DFT results

clean Ru(0001), reaction [C4H9S]* + Ru(EtCp)(dmpd) → dmpd* + [C4H9S]Ru(EtCp) (Ru(EtCp)(dmpd) = (2,4-dimethylpentadienyl)(ethylcyclopentadienyl)ruthenium) at a full inhibitor layer of butanethiol (bound by BuSH → C4H9S* + ½ H2; 5.7 per nm²), less one molecule per cell,, supercell area of 1.57 nm²; r2SCAN+rVV10 (remark: not checked against measurements; the separated products may be too high); ΔE_rxn (separated reactants → separated products) 3.44 eV
isolated slab with 6 metal-atom layers built from bulk P21/c Hf₀.₅Zr₀.₅O₂ in the (010) orientation, alternating Hf/Zr layers, coverage of 1 HCl per 27 Å² surface cell on each side; LDA on r2SCAN+rVV10 geometries (remark: not checked against measurements; sensitive to the arrangement of H); magnitude of the vacuum potential step across the slab 0.03 eV
gaseous MgS, name: magnesium monosulfide; binary-encounter-Bethe (BEB) theory on Hartree-Fock orbitals with an ωB97M-V threshold (remark: not checked against measurements); total electron impact ionisation cross-section at 50 eV 10.2 Å²; total electron impact ionisation cross-section at 70 eV 9.50 Å²; total electron impact ionisation cross-section at 100 eV 8.32 Å²; total electron impact ionisation cross-section at 200 eV 5.72 Å²; total electron impact ionisation cross-section at 500 eV 3.02 Å²; total electron impact ionisation cross-section at 1000 eV 1.75 Å²
the reaction SiClCH2CHCH2* → CH2CHCH2* + SiCl* on Si-terminated IrSi(011) (axes b < a < c); optB88-vdW//rev-vdW-DF2 (remark: not checked against measurements); ΔE of reaction with adsorbates at infinite separation 0.19 eV
single Ga adatom on freestanding single-layer h-BN with an B-centred tetravacancy (central B and its three neighbours removed); HSE06+rVV10 on r2SCAN+rVV10 geometries (remark: not checked against measurements; the top is a crossing of two electronic states); Eb for penetration through the sheet, from the landing site 2.57 eV
gas-phase dissociation Zr(NH2)2(NMe2) → Zr(NH2)(NMe2) + NH2; PBE0-D3(BJ)//ωB97X-D3(BJ) (remark: not checked against measurements; a ground state's spin is unsure); bond dissociation energy D_0 4.44 eV
surface reaction SiF* + H* → HF* + Si* on the W(110) surface; harmonic transition-state theory on optB88-vdW//rev-vdW-DF2 (remark: the same calculation in rev-vdW-DF2 missed its lab check on barriers; a lower path, on which other bonds change too, may exist); common logarithm of the rate constant of the forward reaction in s⁻¹ per site, at 200 °C and unit coverages -13.7; common logarithm of the rate constant of the forward reaction in s⁻¹ per site, at 300 °C and unit coverages -8.9; common logarithm of the rate constant of the forward reaction in s⁻¹ per site, at 400 °C and unit coverages -5.6; log10 of the reverse rate coefficient in s⁻¹ per surface site at 300 °C, for unit coverages of the reacting species 7.2
wurtzite aluminum nitride, P atom occupying a N lattice site (P(N)), charge +1, spin 1/2, about C3v symmetry, nucleus: N with 4 Al at 1.88 to 1.91 Å, 3.15 Å from the atom with the most spin, mean of 3 alike; PBEsol on HSE06 geometries; isotropic part of the nitrogen-14 hyperfine tensor 2.95 MHz; nitrogen-14 anisotropic hyperfine parameter (A∥ − a)/2 2.53 MHz; e²Qq/h (¹⁴N) 0.19 MHz; local spin population from Voronoi analysis 0.049 electrons